Ge4Se3S, sheet | PBEsol (remark: doubtful: it includes the strain energy of another functional's geometry) | ΔE_mix vs. isostructural 2D GeSe and 2D GeS: 3.663 meV atom⁻¹